Calculated properties

formula & space group & system & theory & E$_{form}$ [eV] \\
\hline
Ti2MnRh2CuGa2 & P-4m2 & neutral Rh-on-Cu antisite, 32-atom cell, from the pure elements & r2SCAN & -1.3 \\